Simulation summary

According to r2SCAN + Boltzmann transport with a constant mean free path, Al1 La1 Si2 in P-3m1, #164 (r2SCAN structure) (remark: not checked against measurements) has a transverse orbital magnetoresistance Δρ/ρ (averaged over three axes, with field times mean free path at 100 T nm) of 2.3 %, a transverse orbital magnetoresistance Δρ/ρ (averaged over three axes, with field times mean free path at 1000 T nm) of 76 %, a longitudinal orbital magnetoresistance Δρ/ρ (averaged over three axes, with field times mean free path at 100 T nm) of 1.8 % and a longitudinal orbital magnetoresistance Δρ/ρ (averaged over three axes, with field times mean free path at 1000 T nm) of 31 %.
At the r2SCAN + spin-orbit coupling + Boltzmann transport with a constant mean free path level, Zr5CSb3 in P63/mcm (r2SCAN structure) (remark: not checked against measurements) shows a transverse orbital magnetoresistance Δρ/ρ (averaged over three axes, with field times mean free path at 100 T nm) of 4.0 %, a transverse orbital magnetoresistance Δρ/ρ (averaged over three axes, with field times mean free path at 1000 T nm) of 98 %, a longitudinal orbital magnetoresistance Δρ/ρ (averaged over three axes, with field times mean free path at 100 T nm) of 1.9 % and a longitudinal orbital magnetoresistance Δρ/ρ (averaged over three axes, with field times mean free path at 1000 T nm) of 36 %.
At the PBEsol + Boltzmann transport with a constant mean free path level, Ru7B3 in P63mc (r2SCAN structure) (remark: not checked against measurements) shows a transverse orbital magnetoresistance Δρ/ρ (averaged over three axes, with field times mean free path at 100 T nm) of 4.0 %, a transverse orbital magnetoresistance Δρ/ρ (averaged over three axes, with field times mean free path at 1000 T nm) of 77 %, a longitudinal orbital magnetoresistance Δρ/ρ (averaged over three axes, with field times mean free path at 100 T nm) of 1.7 % and a longitudinal orbital magnetoresistance Δρ/ρ (averaged over three axes, with field times mean free path at 1000 T nm) of 23 %.
At the PBEsol + Boltzmann transport with a constant mean free path level, L12 Al3Sc in Pm-3m (r2SCAN structure) (remark: not checked against measurements) shows a transverse orbital magnetoresistance Δρ/ρ (averaged over three axes, with field times mean free path at 100 T nm) of 0.48 %, a transverse orbital magnetoresistance Δρ/ρ (averaged over three axes, with field times mean free path at 1000 T nm) of 18 %, a longitudinal orbital magnetoresistance Δρ/ρ (averaged over three axes, with field times mean free path at 100 T nm) of 0.32 % and a longitudinal orbital magnetoresistance Δρ/ρ (averaged over three axes, with field times mean free path at 1000 T nm) of 12 %.
According to r2SCAN + Boltzmann transport with a constant mean free path, Bi2Te3-type In2Te3 in R-3m (r2SCAN structure) (remark: not checked against measurements; without dispersion, so weakly bound layers or chains may lie too far apart) has a transverse orbital magnetoresistance Δρ/ρ (averaged over three axes, with field times mean free path at 100 T nm) of 1.3 %, a transverse orbital magnetoresistance Δρ/ρ (averaged over three axes, with field times mean free path at 1000 T nm) of 73 %, a longitudinal orbital magnetoresistance Δρ/ρ (averaged over three axes, with field times mean free path at 100 T nm) of 0.41 % and a longitudinal orbital magnetoresistance Δρ/ρ (averaged over three axes, with field times mean free path at 1000 T nm) of 13 %.
At the r2SCAN + Boltzmann transport with a constant mean free path level, bcc Mo (r2SCAN structure) (remark: not checked against measurements) shows a transverse orbital magnetoresistance Δρ/ρ (averaged over three axes, with field times mean free path at 100 T nm) of 0.68 %, a transverse orbital magnetoresistance Δρ/ρ (averaged over three axes, with field times mean free path at 1000 T nm) of 26 %, a longitudinal orbital magnetoresistance Δρ/ρ (averaged over three axes, with field times mean free path at 100 T nm) of 0.056 % and a longitudinal orbital magnetoresistance Δρ/ρ (averaged over three axes, with field times mean free path at 1000 T nm) of 1.3 %.
At the PBEsol + Boltzmann transport with a constant mean free path level, Al2 Lu1 Ni1 in Cmcm, #63 (r2SCAN structure, axes a < c < b) (remark: not checked against measurements) shows a transverse orbital magnetoresistance Δρ/ρ (averaged over three axes, with field times mean free path at 100 T nm) of 1.0 %, a transverse orbital magnetoresistance Δρ/ρ (averaged over three axes, with field times mean free path at 1000 T nm) of 25 %, a longitudinal orbital magnetoresistance Δρ/ρ (averaged over three axes, with field times mean free path at 100 T nm) of 0.43 % and a longitudinal orbital magnetoresistance Δρ/ρ (averaged over three axes, with field times mean free path at 1000 T nm) of 9.4 %.
According to PBEsol + Boltzmann transport with a constant mean free path, 2H-CaGe2 (r2SCAN structure) (remark: not checked against measurements) has a transverse orbital magnetoresistance Δρ/ρ (averaged over three axes, with field times mean free path at 100 T nm) of 1.9 %, a transverse orbital magnetoresistance Δρ/ρ (averaged over three axes, with field times mean free path at 1000 T nm) of 89 %, a longitudinal orbital magnetoresistance Δρ/ρ (averaged over three axes, with field times mean free path at 100 T nm) of 0.55 % and a longitudinal orbital magnetoresistance Δρ/ρ (averaged over three axes, with field times mean free path at 1000 T nm) of 15 %.
At the r2SCAN + spin-orbit coupling + Boltzmann transport with a constant mean free path level, H1 Si3 Y5 in P63/mcm, #193 (r2SCAN structure) (remark: not checked against measurements; a lower, magnetic state may exist) shows a transverse orbital magnetoresistance Δρ/ρ (averaged over three axes, with field times mean free path at 100 T nm) of 3.4 %, a transverse orbital magnetoresistance Δρ/ρ (averaged over three axes, with field times mean free path at 1000 T nm) of 72 %, a longitudinal orbital magnetoresistance Δρ/ρ (averaged over three axes, with field times mean free path at 100 T nm) of 0.63 % and a longitudinal orbital magnetoresistance Δρ/ρ (averaged over three axes, with field times mean free path at 1000 T nm) of 13 %.
At the HSE06 + Boltzmann transport with a constant mean free path level, B4 C3 Ni4 Y3 in I4/mmm, #139 (r2SCAN structure) (remark: not checked against measurements) shows a transverse orbital magnetoresistance Δρ/ρ (averaged over three axes, with field times mean free path at 100 T nm) of 3.6 %, a transverse orbital magnetoresistance Δρ/ρ (averaged over three axes, with field times mean free path at 1000 T nm) of 77 %, a longitudinal orbital magnetoresistance Δρ/ρ (averaged over three axes, with field times mean free path at 100 T nm) of 1.8 % and a longitudinal orbital magnetoresistance Δρ/ρ (averaged over three axes, with field times mean free path at 1000 T nm) of 22 %.
At the HSE06 + Boltzmann transport with a constant mean free path level, In3 Mg1 Sr1 in I-4m2, #119 (r2SCAN structure) (remark: not checked against measurements) shows a transverse orbital magnetoresistance Δρ/ρ (averaged over three axes, with field times mean free path at 100 T nm) of 1.0 %, a transverse orbital magnetoresistance Δρ/ρ (averaged over three axes, with field times mean free path at 1000 T nm) of 32 %, a longitudinal orbital magnetoresistance Δρ/ρ (averaged over three axes, with field times mean free path at 100 T nm) of 0.29 % and a longitudinal orbital magnetoresistance Δρ/ρ (averaged over three axes, with field times mean free path at 1000 T nm) of 9.0 %.
According to PBEsol + Boltzmann transport with a constant mean free path, Ge3 Ta5 in I4/mcm, #140 (r2SCAN structure) (remark: not checked against measurements) has a transverse orbital magnetoresistance Δρ/ρ (averaged over three axes, with field times mean free path at 100 T nm) of 4.2 %, a transverse orbital magnetoresistance Δρ/ρ (averaged over three axes, with field times mean free path at 1000 T nm) of 76 %, a longitudinal orbital magnetoresistance Δρ/ρ (averaged over three axes, with field times mean free path at 100 T nm) of 2.1 % and a longitudinal orbital magnetoresistance Δρ/ρ (averaged over three axes, with field times mean free path at 1000 T nm) of 31 %.
According to LAK + Boltzmann transport with a constant mean free path, Ge3 Ir2 Lu3 in Cmcm, #63 (r2SCAN structure, axes a < b < c) (remark: not checked against measurements) has a transverse orbital magnetoresistance Δρ/ρ (averaged over three axes, with field times mean free path at 100 T nm) of 1.4 %, a transverse orbital magnetoresistance Δρ/ρ (averaged over three axes, with field times mean free path at 1000 T nm) of 39 %, a longitudinal orbital magnetoresistance Δρ/ρ (averaged over three axes, with field times mean free path at 100 T nm) of 0.53 % and a longitudinal orbital magnetoresistance Δρ/ρ (averaged over three axes, with field times mean free path at 1000 T nm) of 9.0 %.
At the HSE06 + Boltzmann transport with a constant mean free path level, In4 La1 Ni1 in Cmcm, #63 (r2SCAN structure, axes a < c < b) (remark: not checked against measurements) shows a transverse orbital magnetoresistance Δρ/ρ (averaged over three axes, with field times mean free path at 100 T nm) of 3.2 %, a transverse orbital magnetoresistance Δρ/ρ (averaged over three axes, with field times mean free path at 1000 T nm) of 62 %, a longitudinal orbital magnetoresistance Δρ/ρ (averaged over three axes, with field times mean free path at 100 T nm) of 1.6 % and a longitudinal orbital magnetoresistance Δρ/ρ (averaged over three axes, with field times mean free path at 1000 T nm) of 23 %.
At the r2SCAN + Boltzmann transport with a constant mean free path level, Ca1 Ge2 Ni1 in Cmcm, #63 (r2SCAN structure, axes c < a < b) (remark: not checked against measurements) shows a transverse orbital magnetoresistance Δρ/ρ (averaged over three axes, with field times mean free path at 100 T nm) of 2.1 %, a transverse orbital magnetoresistance Δρ/ρ (averaged over three axes, with field times mean free path at 1000 T nm) of 44 %, a longitudinal orbital magnetoresistance Δρ/ρ (averaged over three axes, with field times mean free path at 100 T nm) of 1.0 % and a longitudinal orbital magnetoresistance Δρ/ρ (averaged over three axes, with field times mean free path at 1000 T nm) of 15 %.
At the r2SCAN + Boltzmann transport with a constant mean free path level, Au4 In2 Rb1 in I4/mcm, #140 (r2SCAN structure) (remark: not checked against measurements) shows a transverse orbital magnetoresistance Δρ/ρ (averaged over three axes, with field times mean free path at 100 T nm) of 8.5 %, a transverse orbital magnetoresistance Δρ/ρ (averaged over three axes, with field times mean free path at 1000 T nm) of 160 %, a longitudinal orbital magnetoresistance Δρ/ρ (averaged over three axes, with field times mean free path at 100 T nm) of 5.1 % and a longitudinal orbital magnetoresistance Δρ/ρ (averaged over three axes, with field times mean free path at 1000 T nm) of 58 %.